Calculated properties

formula  space group  method  bulk modulus [GPa]
Sc$_2$S$_2$Se  P$\bar{3}$m1  PBE+D3(BJ)  28